compound & symmetry & method & maximum spin moment within an atomic sphere [Bohr magnetons] \\
\hline
CaMnN$_4$Ta$_2$ & Cmcm & r2SCAN & 2.52 \\